Formula	Space group	System	Functional	Remark	Result
monoclinic HfO2	P21/c	C on O's site next to Nb on Hf's site, charge -2, spin 1/2, on the O site with 4 Hf at a mean 2.20 Å, about C1 symmetry, nucleus: C with 1 Nb at 1.99 Å and 3 Hf at 2.15 to 2.20 Å, part of the defect, 1.99 Å from the atom with the most spin	DD-PBE0 on HSE06 geometries	-	isotropic ¹³C hyperfine coupling a -12.7 MHz; axial ¹³C hyperfine coupling b (A∥ = a + 2b) -2.96 MHz; net spin on the atom (in its Voronoi cell) 0.002 electrons
oxidation of the Al–As bond in the AlAs cluster model AlCl2(H2O)-AsH2 by Br2 in aqueous solution	-	1 M etchant, +3 explicit H2O, multi-step oxidation	r2SCAN-D4/SMD//B3LYP-D4	this method missed its lab check; no saddle was found, so a constrained structure stands in for it; includes the metal's uptake of water; the metal may hold too few waters	Gibbs energy of the first transition state relative to the separated reactants (As-Br forms and Br-Br breaks, 25 °C) -14.2 kJ/mol
reaction Si3H8* → SiH3SiHSiH3* + H* on Si-terminated MnP-type RhSi(011) (axes b < a < c) precovered with 4.4 CH2CHCH2 per nm²	-	A = 1.58 nm²	RPBE//rev-vdW-DF2	the saddle has no imaginary mode on a rigid slab; the barrier may be too low, as DFT didn't follow the whole path; the reactant is unbound in this method, so this means little	activation barrier from the adsorbed reactant 2.22 eV
SiCl(CH2)(CH3)2 + HBr abstraction channel of the gas-phase Br + SiCl(CH3)3 reaction	-	-	CCSD(T)//ωB97X-D3(BJ)	-	reaction enthalpy at 298 K 59.2 kJ/mol
β-Ga2O3	C2/m	Os on Ga's site, on the Ga site with 6 O neighbours at a mean 2.00 Å, net spin 3 μB at charge +2 and 2 μB at charge +1	DD-r2SCAN	such values missed their lab check	vertical emission energy if radiative (electron capture at charge +2) 2.09 eV; vertical photoionization energy (electron release from charge +1) 3.94 eV
(101) surface of α-cristobalite SiO2 with 4.9 Q³ silanols/nm²	-	band of the bend of OH bonded to Si (mixed with the Si-O stretch of OH bonded to Si; motion of the slab's own bonds; the 3rd highest in wavenumber of 3 such; one mode per cell) at the reacting site before the step O-Ru(C5H5)(CO)2* + H2O → O-Ru(OH)(CO)2* + CpH (earlier: RuCpEt(CO)2 binds at O-H and loses Et as C2H6), simulation cell of 1.6 nm²	PBEsol	not checked against measurements	infrared intensity (per cell, field normal to the surface) 30 km/mol
Σ7(321)[-111] symmetric tilt GB of CsCl-type RuAl with Co replacing Ru	-	solute coverage 1.0 atoms/nm²	r²SCAN	the functionals differ on the solute's moment	magnetic moment of the Co solute 1.30 μB
F-for-O substitution in amorphous Ga-Zn oxide with 5 Ga to every 1 Zn	-	O site, originally CN = 3 with r(O–Ga) = 1.81, 1.92 Å and r(O–Zn) = 2.02 Å	DD-PBE0	a learned potential made the glass; not checked against measurements; one site in one model; the ion has left its site, so it's more like an interstitial near a neutral vacancy	transition level below conduction band (+1/-1) 0.08 eV
germanium diffusion along the coincidence-site-lattice interface between rhodium (111) and titanium-terminated TiN(111)	-	coincidence-site match of 16:13 surface cells, θ = 13.9°, TiN strain -0.4%, -0.4%	RPBE	the same calculation in r2SCAN missed its lab check; an idealized interface; metastable, as the host can rebuild around the defect	migration barrier of the pair of substitutional Ge and a vacancy on Rh sites (along [-101]) 1.41 eV; migration barrier of the pair of substitutional Ge and a vacancy on Rh sites (along [1-21]) 1.41 eV
aqueous conversion of [Bi(C2H6NO)(C2H8NO)(H2O)4]³⁺ (distorted pentagonal bipyramidal, singlet, ligand bound by 1 alcohol O, 1 alcohol OH and 1 amine N, protonated at amine N and coordinated alcohol O) to [Bi(C2H7NO)(C2H8NO)(OH)(H2O)4]³⁺ (pentagonal bipyramidal, singlet, ligand bound by 1 alcohol O and 1 alcohol OH, protonated at amine N ×2 and coordinated alcohol O)	-	balanced by liquid water; ligand, in any protonation state: ethanolamine	LC-ωPBE-D3(BJ)/SMD//B3LYP-D4 with no outer waters	not checked against measurements	standard Gibbs energy change at 25 °C 22.3 kJ/mol
the reaction MoI4* + SiCl3* → MoI3* + SiCl3I* on Mo/Si-terminated tetragonal MoSi2(110)	-	-	r2SCAN+rVV10//rev-vdW-DF2	the same calculation in rev-vdW-DF2 missed its lab check; the top lies below the separated reactants or products	activation barrier from the separately adsorbed reactants 0.82 eV
Si(100)-(2×1), with one H on each dimer atom	-	gain peak (mostly the scissor of CH2 bonded to two C) in the infrared difference spectrum (after less before, reacting groups only, field normal to the surface, 20 cm-1 line width) of the step Si-H* + Ru(EtCp)(dmpd) → Si-Ru(EtCp)* + Hdmpd (dmpd = 2,4-dimethylpentadienyl), 1.2 nm² cell	r2SCAN+rVV10	not checked against measurements; the product may have lower forms	infrared intensity gained (per cell, as that of one line of the same height) 2.0 km/mol